Calculated properties

1. MgAg2GeTe4 (space group P1): PET-OMAD-S (machine-learned potential) ΔE_f -0.20 eV atom⁻¹
2. tetragonal Ag1 Co4 Ru5 (space group P4/mmm): rev-vdW-DF2 (remark: doubtful: it includes the strain energy of another functional's geometry) ΔE_f 0.25 eV atom⁻¹
3. PtSiS (space group Pca21): HSE06 ΔE_f -0.86 eV atom⁻¹
4. monoclinic Pt2 S1 Se5 Sn1 (space group Cm): r²SCAN+D3(BJ) ΔE_f -0.48 eV atom⁻¹
5. rhombohedral Br2 S1 Sn2 (space group R-3m): r²SCAN+rVV10 ΔE_f -0.77 eV atom⁻¹
6. tetragonal ordered ZnSe0.8Te0.2 (space group I4/mmm): r2SCAN ΔE_f -0.45 eV atom⁻¹
7. orthorhombic As1 Ca1 Mg1 P1 Sr1 (space group Cmc2_1): PET-OMAD-S+D3(BJ) (machine-learned potential) ΔE_f -1.14 eV atom⁻¹
8. tetragonal Cs2 H5 Ni1 (space group P4/mmm): r2SCAN ΔE_f -0.20 eV atom⁻¹
9. monoclinic Ni7 Sc1 Zr1 (space group Cm): r2SCAN ΔE_f -0.39 eV atom⁻¹
10. trigonal Pt1 Se6 Ti1 V1 (space group P3m1): rev-vdW-DF2 ΔE_f -0.71 eV atom⁻¹
11. tetragonal Al1 Co4 Nb3 (space group P4/mmm): SCAN (remark: doubtful: it includes the strain energy of another functional's geometry) ΔE_f -0.20 eV atom⁻¹
12. Pb5Se5S (space group C2/m): HSE06 (remark: doubtful: it includes the strain energy of another functional's geometry) ΔE_f -0.40 eV atom⁻¹